DFT results

Within r2SCAN+rVV10//rev-vdW-DF2, the reaction Ta(N(CH3)2)N* → Ta(N(CH3)2)* + N* on N-terminated ε-TaN(10-11) (remark: the same calculation in rev-vdW-DF2 missed its lab check; the saddle has no imaginary mode on a rigid slab) is found to have a transition-state energy relative to the adsorbed reactant of 1.56 eV.
Within RPBE//rev-vdW-DF2, the reaction CHCCCH2CHC* → CHCCCHCHC* + H* on Rh(211) is found to have a transition-state energy relative to the adsorbed reactant of 1.13 eV.
the decomposition of surface-bound CH2NC to surface-bound CHNC and hydrogen adatom on Mo(111) was studied in rev-vdW-DF2 (remark: this method missed its lab check), where its transition-state energy relative to the adsorbed reactant equals 0.39 eV.
Within RPBE//rev-vdW-DF2, CH3OH(ads) → CH3(ads) + OH(ads) on Ir(111) is found to have a transition-state energy relative to the adsorbed reactant of 2.28 eV and a transition-state energy referenced to the vapor-phase reactant of 2.24 eV.
Within RPBE//rev-vdW-DF2, cleavage of CH3CH* into CH3* and CH* on PtSi(011) terminated by Si (axis convention b < a < c) is found to have a transition-state energy relative to the adsorbed reactant of 2.24 eV.
Within rev-vdW-DF2, the surface reaction CH2CC_ads → CH2C_ads + C_ads over Ru(0001) (remark: this method missed its lab check) is found to have a transition-state energy relative to the adsorbed reactant of 1.02 eV.
bond cleavage in NH2* yielding NH* and H* on the Mo/N-terminated (001) facet of β-phase Mo2N was studied in r2SCAN+rVV10//rev-vdW-DF2 (remark: the same calculation in rev-vdW-DF2 missed its lab check), where its transition-state energy relative to the adsorbed reactant equals 1.23 eV.
Within optB88-vdW//rev-vdW-DF2, the elementary step CH3N(CH)CH3* → N(CH3)2* + CH* on NiAl(110) with mixed Al/Ni termination (remark: the same calculation in rev-vdW-DF2 missed its lab check) is found to have a transition-state energy relative to the adsorbed reactant of 0.91 eV.
Within RPBE//rev-vdW-DF2, the reaction cyclo[C(CH2CH3)CH2CH2CH2CH2]* → cyclo[C(CH2CH3)CH2CH2CH2CH]* + H* on Al-terminated RuAl(100) is found to have a transition-state energy relative to the adsorbed reactant of 1.08 eV.
Within r2SCAN+rVV10//rev-vdW-DF2, the CCHCHC* → CHCHC* + C* reaction on aluminum-terminated θ-CuAl2(001) (remark: the same calculation in rev-vdW-DF2 missed its lab check) is found to have a transition-state energy relative to the adsorbed reactant of 1.29 eV.
the reaction Ta((CH3)3CN)(N(CH3)2)* → Ta(N(CH3)2)* + (CH3)3CN* on Si-terminated TaSi2(10-12) was studied in RPBE//rev-vdW-DF2, where its transition-state energy relative to the adsorbed reactant equals 1.48 eV.
the elementary step Ti(HBr)(NH)Br2* → Ti(NH)Br2* + HBr* on TiN(100) with mixed N/Ti termination was studied in rev-vdW-DF2 (remark: this method missed its lab check; freeing the products takes more than this barrier; a reactant or product has no intact minimum), where its transition-state energy relative to the adsorbed reactant equals 0.09 eV.
the reaction SiBrCl* → SiCl* + Br* on Si-terminated tetragonal MoSi2(112) was studied in RPBE//rev-vdW-DF2, where its transition-state energy relative to the adsorbed reactant equals 0.18 eV.
Within rev-vdW-DF2, the decomposition of surface-bound CH2CH2OH to surface-bound CH2CHOH and hydrogen adatom on Ni(111) (remark: this method missed its lab check) is found to have a transition-state energy relative to the adsorbed reactant of 0.40 eV.
the reaction C2H6* → 2 CH3* on Ni-terminated δ-Ni2Si(100) (axes b < a < c) was studied in RPBE//rev-vdW-DF2, where its transition-state energy relative to the adsorbed reactant equals 2.11 eV and its transition-state energy referenced to the vapor-phase reactant equals 2.19 eV.
Within RPBE//rev-vdW-DF2, the surface reaction CHC_ads → CH_ads + C_ads at the Co/Si-terminated (110) surface of CoSi2 is found to have a transition-state energy relative to the adsorbed reactant of 1.79 eV.
the reaction WBr* → W* + Br* on W(110) was studied in optB88-vdW//rev-vdW-DF2 (remark: the same calculation in rev-vdW-DF2 missed its lab check), where its transition-state energy relative to the adsorbed reactant equals 0.26 eV.
Within r2SCAN+rVV10//rev-vdW-DF2, the reaction SiH2CH3* → SiHCH3* + H* on Co/Si-terminated CoSi(100) (remark: the same calculation in rev-vdW-DF2 missed its lab check; the slab's lower magnetic state isn't used) is found to have a transition-state energy relative to the adsorbed reactant of 0.08 eV.
the reaction SiH3SiH* → SiH3* + SiH* on Si-terminated C54-TiSi2(111) was studied in rev-vdW-DF2 (remark: this method missed its lab check; the saddle has no imaginary mode on a rigid slab), where its transition-state energy relative to the adsorbed reactant equals 0.30 eV.
Within optB88-vdW//rev-vdW-DF2, the reaction MoF3* → MoF2* + F* on Si-terminated Mo3Si(110) (remark: the same calculation in rev-vdW-DF2 missed its lab check; further bonds break past the saddle) is found to have a transition-state energy relative to the adsorbed reactant of 0.10 eV.
C–H scission of CpH* to (Cp)* and H* over the NiSi(111) facet terminated by nickel and silicon was studied in RPBE//rev-vdW-DF2, where its transition-state energy relative to the adsorbed reactant equals 0.86 eV and its transition-state energy referenced to the vapor-phase reactant equals 0.09 eV.
the reaction AlBrCl2* → AlCl2* + Br* on Al-terminated Al3Ti(110) was studied in optB88-vdW//rev-vdW-DF2 (remark: the same calculation in rev-vdW-DF2 missed its lab check), where its transition-state energy relative to the adsorbed reactant equals 0.17 eV and its transition-state energy referenced to the vapor-phase reactant equals -1.93 eV.
the splitting of adsorbed NH3 into adsorbed NH2 and one hydrogen adatom on the silicon-terminated (210) face of TiSi (axis lengths b < c < a) was studied in optB88-vdW//rev-vdW-DF2 (remark: the same calculation in rev-vdW-DF2 missed its lab check), where its transition-state energy relative to the adsorbed reactant equals 1.30 eV and its transition-state energy referenced to the vapor-phase reactant equals 0.09 eV.
the reaction Ru(cyclo[CCHCHCHCH])(Cp)* → Ru(Cp)* + cyclo[CCHCHCHCH]* on Ru/Si-terminated CsCl-type RuSi(110) was studied in rev-vdW-DF2 (remark: this method missed its lab check; the saddle has no imaginary mode on a rigid slab; the barrier may be too low, as DFT didn't follow the whole path), where its transition-state energy relative to the adsorbed reactant equals 1.12 eV.